Simulation summary

crystal & space group & theory & result \\
\hline
Ba2SeS & R-3m & r²SCAN+rVV10 & bandgap pressure coefficient α$_P$ -35.8 meV/GPa; calculated V(dE_g/dV) 1.56 eV; calculated V(∂E$_g$^dir/∂V) 2.05 eV; bulk modulus 43.5 GPa \\
Pa2 Rb1 S8 Sb1 & Cm & r²SCAN+rVV10 & occupied Sb 5s band centre relative to the VBM -8.40 eV; number of 5p electrons per antimony atom in filled states 2.4; number of 3p electrons per sulfur atom in filled states 4.4; occupied S 3p band centre relative to the VBM -2.50 eV \\
F5 Mo1 & C2/c & r²SCAN+U+rVV10 & EFG V$_{zz}$ (Mo) -20.4 ×10²¹ V/m²; (V$_{xx}$ − V$_{yy}$)/V$_{zz}$ at the Mo site 0.64; absolute value of the nuclear quadrupole coupling constant of molybdenum 10.8 MHz; Mo NQR frequency ν$_{NQR}$ (highest line) 3.04 MHz \\
Fe1 In2 La6 & I4/mmm & r2SCAN & avg. Bader charge (La) 0.84 e; avg. Bader charge (Fe) -1.37 e; avg. Bader charge (In) -1.82 e \\